HSE06 predicts that zinc silicate phase III has a theoretical direct gap Eg^dir of 4.66 eV, a crystal density of 4.20 g/cm3 and an energy relative to the most stable decomposition products of 13 meV/atom. In the lab, Zn2SiO4 (willemite, R-3) shows a band gap of 5.4 eV and a density of 3.9 g/cm³. r2SCAN+U+rVV10 gives Ca7MnTaW7O32 (P1, no. 1) an average volume per atom of 12 Å^3/atom.